{"formula": "Cu2GeSeS2", "sg": "Imm2", "xc": "HSE", "theoretical band gap [eV]": 0.69}
{"formula": "TlAg7Cr8Zr8S32", "sg": "Fmm2", "xc": "HSE", "theoretical band gap [eV]": 0.65}
{"formula": "CuAlSiSe4", "sg": "I-4", "xc": "an optimally tuned hybrid with spin-orbit coupling", "theoretical band gap [eV]": 3.71}
{"formula": "zinc tungsten oxide ZnWO4", "sg": "P2/c", "xc": "evGW0", "theoretical band gap [eV]": 4.90}